First-principles data

splitting of surface-bound SiHCl3 into adsorbed SiHCl2 and one chlorine adatom on the silicon-terminated (112) face of tetragonal MoSi2 precovered with 19.4 molybdenum atoms per square nanometer, 1.24 nm² cell by r²SCAN+rVV10//rev-vdW-DF2 (remark: the same calculation in rev-vdW-DF2 missed its lab check on clean surfaces' barriers; no saddle was found on the path; it binds differently on the clean surface; further bonds break past the saddle) → change in peak energy of the proposed reaction pathway from the clean surface, both referenced to the gas phase -1.35 eV